Calculated properties

hybrid DFT (HSE06) run on alpha-Al₂O₃ in R3̄c, defect pair of Ca at the Al position and H at an interstitial site (Ca_Al–Hᵢ), charge +2, spin 1, about C1 symmetry, nucleus: H with 1 O at 0.99 Å, part of the defect, 6.44 Å from the atom with the most spin finished: principal ¹H hyperfine value (smallest in size) = -0.15 MHz, principal ¹H hyperfine value (middle in size) = -0.52 MHz, principal ¹H hyperfine value (largest in size) = 1.08 MHz
PBEsol on rescaled r2SCAN geometries run on WSi₂ in I4/mmm, freestanding (110) thin film (t = 1.14 nm), 5 layers of atoms, upper face decorated with ordered fluorine adatoms at an areal density of 5.6 nm⁻² (remark: this method missed its lab check on elements' work functions) finished: work function (mean of the top and bottom faces) = 5.20 eV
ωB97X-D3(BJ) run on reactant complex of the gas-phase oxidative addition Ru(acac)2(CO) + N2H4 → Ru(acac)2(NH2)2(CO), singlet; acac: acetylacetonate finished: entropy at 298 K and 1 bar relative to the separated reactants = -166.6 J/(mol K), total Hirshfeld charge on the first reactant's atoms = -0.20 e
rev-vdW-DF2 run on 3-layer stack of α-In2Se3-type Ga2Se3 (fourfold side up) in AcBbA BaCcB CbAaC stacking, atomic planes listed from the bottom, A/B/C for anions and a/b/c for cations (remark: not checked against measurements; rough, as the gap is nearly or fully closed; sensitive to the choice of valence shells) finished: spacing between the facing atomic planes of layers 1 and 2 (from the bottom) = 3.196 Å, spacing between the facing atomic planes of layers 2 and 3 (from the bottom) = 3.189 Å
RPBE//r2SCAN+rVV10 run on Si(100)-2×1 surface with one OH and one H per dimer and all OH groups aligned on one side of the row, reaction O-H* + O-InMe2* → (O)2InMe* + CH4 (later ligand exchange; following O-H* + InMe3 → O-InMe2* + CH4; the grafted In is bonded to one O and one OH of the surface), calculated in a cell of 1.18 square nanometers (remark: r2SCAN+rVV10 missed its lab check on barriers) finished: activation barrier = 1.14 eV, reverse barrier (from the adsorbed products) = 1.39 eV
rev-vdW-DF2 on r2SCAN+rVV10 geometries run on amorphous La2Si2O7, reaction Si-O + HCl → Si-Cl + H-O of one molecule with one Si-O bond, at one 1.66 Å bond picked as typical, with the attacked Si bonded to 4 O, and the leaving O to 2 Si at an angle of 118° to the bond (remark: the same calculation in r2SCAN+rVV10 missed its lab check on reaction energies; a learned potential made the glass; other bonds change too; the search is unsure in glasses with a metal; the molecule splits at another bond first) finished: reaction energy (from the free gas and the empty glass, negative if favourable) = 1.40 eV
DFT (r2SCAN) run on o-Hf₀.₅Zr₀.₅O₂ layer with TiN(111) contacts on both sides and a surplus of 5.6 O atoms per nm², O atom (bonded to 3 Ti at 2.20 to 2.27 Å and 2 Zr at 2.30 to 2.37 Å; 3.0 Å from the defect's centre; 1.4 Å outside the electrode's outer plane that the polarization points away from) at N on O's site (1.3 Å outside the electrode's outer plane that the polarization points away from) in a stack (remark: one small model of the interface; the oxide has a head-to-head domain wall) finished: Bader charge of O (ground state) = -1.43 e
DFT (r2SCAN) run on an O vacancy with added F near the interface of amorphous HfO2 on amorphous SiO2 (model 2), 1.0 Å into the amorphous HfO2 from interface 1 (remark: one site in one model; a lower structure may be missing; not checked against measurements) finished: passivation reaction energy (negative if exothermic) exchanging atoms with F2 molecules (Fermi level at mid-gap of amorphous HfO2) = -5.69 eV, passivation reaction energy (negative if exothermic) from HF, releasing 1/2 H2 (Fermi level at mid-gap of amorphous HfO2) = -2.87 eV